DFT results

Within r²SCAN, a Ga atom (with a share of the trapped electrons; neighbours O at 1.84, 1.90 and 1.93 Å; nearest metal Ga at 2.62 Å; 1.62 Å from the defect) at an O vacancy with one H 2.3 Å away (charge -1; as H on metal; the missing O was bonded to 1 In and 3 Ga; the metals nearest to the vacant site are Ga at 1.6 Å, Ga at 1.7 Å, Ga at 2.3 Å, In at 2.7 Å and Ga at 3.3 Å) in amorphous In-Ga oxide (In:Ga = 1:2) (remark: not checked against measurements; a learned potential made the glass; metals trap two of the electrons, and in HSE06 such forms are almost never as stable as charge +1; without the cell's charged background, about 0.2 eV higher per unit of positive charge; with the core hole its sign may differ) is found to have an initial-state chemical shift of the Ga 1s binding energy from its mean in the defect-free film of -0.07 eV and a Ga 1s binding energy shift without final-state effects, relative to the same atom in the absence of the defect of 0.14 eV.
A Ga atom (bonded to 5 O; 2.63 Å from the defect) at interstitial H (charge +1; as a hydroxyl; nearest metals Ga at 2.3 Å, Zn at 2.3 Å, Ga at 2.6 Å, Ga at 2.7 Å and Ga at 2.8 Å) in gallium zinc oxide (amorphous, 5 Ga per 1 Zn) was studied in r²SCAN (remark: not checked against measurements; a learned potential made the glass; includes a lasting rearrangement of the glass; without the cell's charged background, about 0.2 eV higher per unit of positive charge; with the core hole its sign may differ), where its initial-state chemical shift of the Ga 1s binding energy from its mean in the defect-free film equals 0.07 eV and its Ga 1s binding energy shift without final-state effects, relative to the same atom in the absence of the defect equals 0.32 eV.